First-principles data

NbFeIrNi in Pmmm / SCAN+rVV10 / net spin moment: 0.44 μB/atom
W4Ni in I4/m, -3% biaxial strain in the (001) plane / PBEsol+DMFT / largest lasting magnetic moment of any d shell in the paramagnetic regime: 0.082 Bohr magnetons / maximum equal-time d-shell moment: 1.080 Bohr magnetons / quasiparticle mass enhancement: 1.094
monoclinic Al7P6Sb in Cm, no. 8, +1.5% axial strain along [010] at fixed cross-section / PBEsol / hole effective mass (harmonic mean over directions): 0.358 m₀ / E(ε) − E(0): 2.107 meV/atom / tension-positive uniaxial stress: 2.136 GPa
tetragonal Bi2Ca5O2 in P4/mmm, no. 123 / GW (G0W0@HSE06) / computed energy band gap: 1.97 eV
tetragonal ScSr2O3F in P4/nmm, no. 129 / r2SCAN / E_f: -3.60 eV/atom
Pb2H3Br in P-3m1 / PBEsol / optical reflectance for 589 nm light: 40.24 % / optical constant n at 589 nm: 3.918 / extinction coefficient k at 589 nm: 1.427 / optical constant n at 193 nm: 0.998 / extinction coefficient k at 193 nm: 2.056
cubic CoSr2PO6 in Fm-3m, no. 225 / r2SCAN / highest spin moment of any atom: 2.963 Bohr magnetons
tetragonal InHfTi in P4/nmm, no. 129 / PBEsol / D(E) averaged from about 0.2 eV below to about 0.2 eV above E_F: 0.987 states/eV per atom
V4Mn5 in I4/mmm / PET-OMat-S (machine-learned potential) / Hill shear modulus: 101.9 GPa / Hill-averaged Young's modulus: 261.1 GPa / elastic tensor component C11: 352.4 GPa / elastic tensor component C12: 125.7 GPa / elastic tensor component C13: 119.3 GPa / elastic tensor component C33: 361.0 GPa
orthorhombic Al4Se4TeS in Pmm2, no. 25, +1.5% isotropic strain within the (100) plane / PBEsol (remark: doubtful) / hole effective mass (harmonic mean over directions): 1.488 m₀
trigonal PbSrK2Ge2O7 in P3, no. 143 / PBEsol / median ħω of optical transitions: 7.783 eV
hexagonal Bi2FeNb6 in P-62m, no. 189, -3% isotropic strain within the (11-20) plane / MS-B86bl / D(E) averaged from about 0.2 eV below to about 0.2 eV above E_F: 0.728 states/eV per atom